Calculated properties

r2SCAN predicts that Ca2PdPtSn4 (space group Amm2, No. 38) has an interband part of Im ε(ω) at a photon energy of 0.5 eV of 37, an interband part of Im ε(ω) at a photon energy of 0.75 eV of 32, an interband part of Im ε(ω) at a photon energy of 1 eV of 17, an interband part of Im ε(ω) at a photon energy of 1.25 eV of 16, an interband part of Im ε(ω) at a photon energy of 1.5 eV of 16 and an interband part of Im ε(ω) at a photon energy of 2 eV of 18.
r2SCAN predicts that Mn2Co2NiRhGa2 (space group P-4m2, No. 115) has an interband part of Im ε(ω) at a photon energy of 0.5 eV of 41, an interband part of Im ε(ω) at a photon energy of 0.75 eV of 24, an interband part of Im ε(ω) at a photon energy of 1 eV of 19, an interband part of Im ε(ω) at a photon energy of 1.25 eV of 16, an interband part of Im ε(ω) at a photon energy of 1.5 eV of 15 and an interband part of Im ε(ω) at a photon energy of 2 eV of 23.
r2SCAN predicts that MgRhIn2 (space group Cmcm, No. 63) has an interband part of Im ε(ω) at a photon energy of 0.5 eV of 69, an interband part of Im ε(ω) at a photon energy of 0.75 eV of 48, an interband part of Im ε(ω) at a photon energy of 1 eV of 35, an interband part of Im ε(ω) at a photon energy of 1.25 eV of 28, an interband part of Im ε(ω) at a photon energy of 1.5 eV of 20 and an interband part of Im ε(ω) at a photon energy of 2 eV of 14.
r2SCAN predicts that Ti3Pd12Al (space group P4/mmm, No. 123) has an interband part of Im ε(ω) at a photon energy of 3 eV of 27 and an interband part of Im ε(ω) at a photon energy of 5 eV of 6.3.
r2SCAN gives BaCaAu2In (space group I-4m2) an interband part of Im ε(ω) at a photon energy of 0.5 eV of 77, an interband part of Im ε(ω) at a photon energy of 0.75 eV of 48, an interband part of Im ε(ω) at a photon energy of 1 eV of 22, an interband part of Im ε(ω) at a photon energy of 1.25 eV of 24, an interband part of Im ε(ω) at a photon energy of 1.5 eV of 20 and an interband part of Im ε(ω) at a photon energy of 2 eV of 13.
r2SCAN gives Y2In5Sn (space group Pbam, No. 55) an interband part of Im ε(ω) at a photon energy of 3 eV of 11 and an interband part of Im ε(ω) at a photon energy of 5 eV of 6.9.
r2SCAN gives BaLa2Mg9 (space group R-3m) an interband part of Im ε(ω) at a photon energy of 0.5 eV of 98, an interband part of Im ε(ω) at a photon energy of 0.75 eV of 57, an interband part of Im ε(ω) at a photon energy of 1 eV of 30, an interband part of Im ε(ω) at a photon energy of 1.25 eV of 22, an interband part of Im ε(ω) at a photon energy of 1.5 eV of 24 and an interband part of Im ε(ω) at a photon energy of 2 eV of 16.
r2SCAN predicts that In12GeBi3 (space group P4/mmm) has an interband part of Im ε(ω) at a photon energy of 0.5 eV of 140, an interband part of Im ε(ω) at a photon energy of 0.75 eV of 84, an interband part of Im ε(ω) at a photon energy of 1 eV of 67, an interband part of Im ε(ω) at a photon energy of 1.25 eV of 48, an interband part of Im ε(ω) at a photon energy of 1.5 eV of 36 and an interband part of Im ε(ω) at a photon energy of 2 eV of 22.
r²SCAN+rVV10 gives BaYAu2Sb2 (space group P-3m1, No. 164) an interband part of Im ε(ω) at a photon energy of 3 eV of 9.6 and an interband part of Im ε(ω) at a photon energy of 5 eV of 9.3.
r2SCAN predicts that C15 TiCo2 (space group Fd-3m) has an interband part of Im ε(ω) at a photon energy of 0.5 eV of 86, an interband part of Im ε(ω) at a photon energy of 0.75 eV of 74, an interband part of Im ε(ω) at a photon energy of 1 eV of 67, an interband part of Im ε(ω) at a photon energy of 1.25 eV of 47, an interband part of Im ε(ω) at a photon energy of 1.5 eV of 33 and an interband part of Im ε(ω) at a photon energy of 2 eV of 23.
r2SCAN gives Ti3FeRu4 (space group P4/mmm, No. 123) an interband part of Im ε(ω) at a photon energy of 0.5 eV of 26, an interband part of Im ε(ω) at a photon energy of 0.75 eV of 19, an interband part of Im ε(ω) at a photon energy of 1 eV of 14, an interband part of Im ε(ω) at a photon energy of 1.25 eV of 18, an interband part of Im ε(ω) at a photon energy of 1.5 eV of 25 and an interband part of Im ε(ω) at a photon energy of 2 eV of 38.
r2SCAN gives ScTiPd4Al2 (space group P4/mmm, No. 123) an interband part of Im ε(ω) at a photon energy of 3 eV of 9.0 and an interband part of Im ε(ω) at a photon energy of 5 eV of 10.
r2SCAN predicts that SrZn12 (space group I4/mmm, No. 139) has an interband part of Im ε(ω) at a photon energy of 0.5 eV of 103, an interband part of Im ε(ω) at a photon energy of 0.75 eV of 71, an interband part of Im ε(ω) at a photon energy of 1 eV of 54, an interband part of Im ε(ω) at a photon energy of 1.25 eV of 40, an interband part of Im ε(ω) at a photon energy of 1.5 eV of 43 and an interband part of Im ε(ω) at a photon energy of 2 eV of 33.
r2SCAN predicts that Mg15Sb (space group P-6m2) has an interband part of Im ε(ω) at a photon energy of 3 eV of 4.2 and an interband part of Im ε(ω) at a photon energy of 5 eV of 0.92.
r2SCAN gives DyZnIn (space group P63/mmc, No. 194) an interband part of Im ε(ω) at a photon energy of 3 eV of 14 and an interband part of Im ε(ω) at a photon energy of 5 eV of 7.9.
r2SCAN predicts that Fe4Zn (space group Fmmm, No. 69) has an interband part of Im ε(ω) at a photon energy of 3 eV of 12 and an interband part of Im ε(ω) at a photon energy of 5 eV of 6.3.
r2SCAN gives RhCuZn2 (space group Fm-3m, No. 225) an interband part of Im ε(ω) at a photon energy of 3 eV of 8.1 and an interband part of Im ε(ω) at a photon energy of 5 eV of 8.1.
r2SCAN predicts that Ta4GaC3 (space group P63/mmc, No. 194) has an interband part of Im ε(ω) at a photon energy of 0.5 eV of 41, an interband part of Im ε(ω) at a photon energy of 0.75 eV of 17, an interband part of Im ε(ω) at a photon energy of 1 eV of 18, an interband part of Im ε(ω) at a photon energy of 1.25 eV of 20, an interband part of Im ε(ω) at a photon energy of 1.5 eV of 27 and an interband part of Im ε(ω) at a photon energy of 2 eV of 31.
r2SCAN gives Hf2CuGe (space group P21/m, No. 11) an interband part of Im ε(ω) at a photon energy of 3 eV of 9.0 and an interband part of Im ε(ω) at a photon energy of 5 eV of 9.3.
r2SCAN gives Y4CuC2S (space group P-6m2) an interband part of Im ε(ω) at a photon energy of 3 eV of 8.4 and an interband part of Im ε(ω) at a photon energy of 5 eV of 5.0.
r2SCAN gives Mg3TiPt4 (space group Pmma) an interband part of Im ε(ω) at a photon energy of 0.5 eV of 44, an interband part of Im ε(ω) at a photon energy of 0.75 eV of 56, an interband part of Im ε(ω) at a photon energy of 1 eV of 51, an interband part of Im ε(ω) at a photon energy of 1.25 eV of 34, an interband part of Im ε(ω) at a photon energy of 1.5 eV of 26 and an interband part of Im ε(ω) at a photon energy of 2 eV of 25.
r²SCAN+rVV10 gives Sr2Pt4Bi3Sb (space group P-4m2, No. 115) an interband part of Im ε(ω) at a photon energy of 0.5 eV of 75, an interband part of Im ε(ω) at a photon energy of 0.75 eV of 38, an interband part of Im ε(ω) at a photon energy of 1 eV of 25, an interband part of Im ε(ω) at a photon energy of 1.25 eV of 22, an interband part of Im ε(ω) at a photon energy of 1.5 eV of 18 and an interband part of Im ε(ω) at a photon energy of 2 eV of 15.
r2SCAN predicts that Sc3NiRh2In3 (space group P-62m, No. 189) has an interband part of Im ε(ω) at a photon energy of 0.5 eV of 74, an interband part of Im ε(ω) at a photon energy of 0.75 eV of 43, an interband part of Im ε(ω) at a photon energy of 1 eV of 26, an interband part of Im ε(ω) at a photon energy of 1.25 eV of 20, an interband part of Im ε(ω) at a photon energy of 1.5 eV of 21 and an interband part of Im ε(ω) at a photon energy of 2 eV of 21.
r2SCAN predicts that Cu2AuAl (space group Pmmn) has an interband part of Im ε(ω) at a photon energy of 0.5 eV of 35, an interband part of Im ε(ω) at a photon energy of 0.75 eV of 45, an interband part of Im ε(ω) at a photon energy of 1 eV of 34, an interband part of Im ε(ω) at a photon energy of 1.25 eV of 26, an interband part of Im ε(ω) at a photon energy of 1.5 eV of 17 and an interband part of Im ε(ω) at a photon energy of 2 eV of 6.9.